Computed values

We ran PBE0@PBE on an ultrathin sheet of monoclinic ordered BiBr₁.₅I₁.₅ (Cm, #8) (2-layer) (remark: doubtful) and found that its valence band maximum below the vacuum level is 7.4 eV.

Measurements on GaSe (phase not stated) find an ionisation energy of 5.4 eV. When a sheet of β-GaSe (P63/mmc) (1 layer) is calculated with r2SCAN, the valence band maximum below the vacuum level is 6.2 eV.